Simulation summary

HSE06 on r2SCAN geometries gives a Ga atom (neighbours O at 1.90, 1.90, 1.90 and 2.14 Å; H at 1.68 Å; nearest metal Zn at 2.85 Å; 1.68 Å from the defect) at interstitial H (charge -1; as H on metal; nearest metals Ga at 1.7 Å, Zn at 1.9 Å, Zn at 2.6 Å, Ga at 3.1 Å and Ga at 3.3 Å) in amorphous In-Ga-Zn oxide (In:Ga:Zn = 1:4:1) (remark: such values missed their lab check; a learned potential made the glass; usually not the lowest form at this charge) a quadrupole coupling C_Q of ⁷¹Ga of 18.4 MHz and a field-gradient asymmetry η of 0.80.
DFT (r2SCAN) gives a Ga atom (bonded to 4 O; 3.72 Å from the defect) at interstitial H (charge +1; as a hydroxyl; nearest metals Zn at 2.4 Å, Zn at 2.5 Å, Ga at 2.6 Å, Zn at 2.7 Å and Ga at 3.0 Å) in non-crystalline Ga-Zn oxide of metal composition Ga:Zn = 2:1 (remark: such values missed their lab check; a learned potential made the glass; includes a lasting rearrangement of the glass) a quadrupole coupling C_Q of ⁷¹Ga of -20.4 MHz and a field-gradient asymmetry η of 0.56.
r2SCAN with semicore states predicts that a Ga atom (bonded to 4 O at 1.79 to 1.91 Å) (the lower in coupling of 2 such) in non-crystalline In-Ga oxide of metal composition In:Ga = 1:5 (melt-quench model no. 4, without defects) (remark: such values missed their lab check; a learned potential made the glass) has a quadrupole coupling C_Q of ⁷¹Ga of 22.2 MHz.
HSE06 on r2SCAN geometries gives a Ga atom (bonded to 5 O; 3.90 Å from the defect) at interstitial H (charge +1; as a hydroxyl; nearest metals Ga at 2.5 Å, In at 2.6 Å, Ga at 2.7 Å, In at 2.9 Å and Ga at 2.9 Å) in non-crystalline In–Ga–Zn oxide with [In]:[Ga]:[Zn] = 2:3:1 (remark: such values missed their lab check; a learned potential made the glass) a quadrupole coupling C_Q of ⁷¹Ga of -10.3 MHz.
HSE06 on r2SCAN geometries predicts that a Ga atom (with a share of the trapped electrons; neighbours O at 1.87, 1.88 and 1.93 Å; nearest metal Ga at 2.40 Å; 1.57 Å from the defect) at an O vacancy (charge 0; the missing O was bonded to 3 Ga; nearest metals Ga at 1.4 Å, Ga at 1.6 Å, Ga at 2.6 Å, Ga at 3.3 Å and Ga at 3.3 Å) in amorphous Ga-Zn oxide (Ga:Zn = 5:1) (remark: such values missed their lab check; a learned potential made the glass; includes a lasting rearrangement of the glass) has a quadrupole coupling C_Q of ⁷¹Ga of -28.1 MHz and a field-gradient asymmetry η of 0.70.
LAK on r2SCAN geometries predicts that a Ga atom (bonded to 4 O; 3.61 Å from the defect) at an O vacancy (charge 0; the missing O was bonded to 2 In and 1 Ga; nearest metals In at 1.6 Å, Ga at 1.8 Å, In at 2.7 Å, Ga at 3.0 Å and Ga at 3.3 Å) in amorphous In-Ga oxide (In:Ga = 1:2) (remark: such values missed their lab check; a learned potential made the glass) has a quadrupole coupling C_Q of ⁷¹Ga of 19.7 MHz.
HSE06 on r2SCAN geometries gives a Ga atom (bonded to 4 O; to 5 O without the defect; 3.70 Å from the defect) at an O vacancy (charge +2; the missing O was bonded to 3 In; nearest metals In at 2.0 Å, In at 2.3 Å, In at 2.4 Å, Ga at 3.1 Å and Ga at 3.4 Å) in amorphous In-Ga-Zn oxide (In:Ga:Zn = 3:2:1) (remark: such values missed their lab check; a learned potential made the glass) a quadrupole coupling C_Q of ⁷¹Ga of 20.4 MHz.
LAK on r2SCAN geometries predicts that a Ga atom (bonded to 4 O and 1 H; to 5 O without the defect; 1.92 Å from the defect) at an O vacancy holding two H (charge +2; as one H on metal and a hydroxyl; the missing O was bonded to 3 Ga; nearest metals Ga at 1.7 Å, Ga at 2.1 Å, Ga at 2.9 Å, Ga at 3.3 Å and Ga at 3.4 Å) in amorphous Ga2O3 (remark: such values missed their lab check; a learned potential made the glass) has a quadrupole coupling C_Q of ⁷¹Ga of 28.5 MHz.
HSE06 on r2SCAN geometries gives a Ga atom (bonded to 4 O; 3.31 Å from the defect) at interstitial H (charge -1; as H on metal; nearest metals Zn at 1.7 Å, Zn at 1.7 Å, Zn at 2.8 Å, Zn at 3.1 Å and Ga at 3.2 Å) in amorphous Ga-Zn oxide (Ga:Zn = 1:1) (remark: such values missed their lab check; a learned potential made the glass; usually not the lowest form at this charge) a quadrupole coupling C_Q of ⁷¹Ga of -4.6 MHz.